DFT results

peroxide defect formed by hole self-trapping (charge state +2) in a-InGaZnO4 (cooling rate 3 K/ps), on atoms within a few Å of an O site at the top of the valence band, originally bonded to Ga at 1.86 Å, Zn at 2.01 Å, Ga at 2.08 Å, Zn at 2.16 Å by HISS (remark: a learned potential made the glass; not checked against measurements, and a related check on crystals missed; a single hole may be bound too weakly; one site in one model; includes a lasting rearrangement of the glass) => correlation energy U including structural relaxation -0.17 eV
interstitial C defect in the near-interface region of a SiO2/4H-SiC(11-20) stack, 0.9 Å into the amorphous SiO2 from interface 1, bonded to 1 C + 2 Si at charge +2, bonded to 1 C + 2 Si at charge -2 by DFT (r2SCAN) (remark: one site in one model; includes a wider rearrangement of the stack; the defect moves or rebonds away from this site; not converged with the cell's size; the same calculation in HSE06 missed its lab check) => effective electron correlation energy, U_eff, of the defect in charge state -1 0.65 eV